Fr2TeS2 (Cmc21); HSE; energy of formation -0.84 eV per atom
Mn$_2$Pd$_3$Au$_6$ (C2/m); GGA-PBEsol; net moment 0.77 μB per atom
InGaS$_2$Se (Cmc2$_1$), sheet, 2 layers; HSE06+D3; mean distance to the nearest neighbour 2.351 Å; height between the outermost atoms 17.33 Å; mean spacing of the layers 9.942 Å
(11$\bar{2}$0)-oriented BaAlSnH surface (P3m1), 11.4 Å film; DFT-LDA; ionization potential 4.03 eV
TaTiSi$_3$C$_5$ (Cm); r²SCAN+rVV10 (remark: doubtful: it includes the strain energy of another functional's geometry); energy of mixing from Ti2Si3C5 and Ta2Si3C5 in the Cm structure -12.13 meV/atom
NbNiSn (P63/mmc), Sb substituting for Sn, 1 in 12; SOGGA11; density of states within about 0.4 eV of the Fermi level 0.985 states/eV per atom
Ca$_2$Pd$_3$AgAs$_4$ (P$\bar{4}$m2), gold-on-silver substitution (Au$_{\mathrm{Ag}}$), 1 in 4; r²SCAN+SOC; density of states within about 0.4 eV of the Fermi level 0.340 states/eV per atom
CsLi$_3$Ta$_4$S$_{12}$ (Im$\bar{3}$); r²SCAN; volume 19.9 Å³ per atom